Computed values

Q: What does r²SCAN on HSE06 geometries give for a complex of a substitutional vanadium impurity at the silicon site and a silicon-site vacancy in 4H-CSi (4H polytype, charge -2, spin 1/2, on the hexagonal site of Si and the quasi-cubic site of Si, about C1 symmetry, nucleus: C with 3 Si at 1.82 to 1.83 Å, with the most spin) (remark: the ground state is unsure; in a test radical the isotropic part was over 25% off the all-electron value)?
A: The ¹³C Fermi contact term a is 155 MHz and the b(¹³C) (where A∥ = a + 2b) is 54.3 MHz.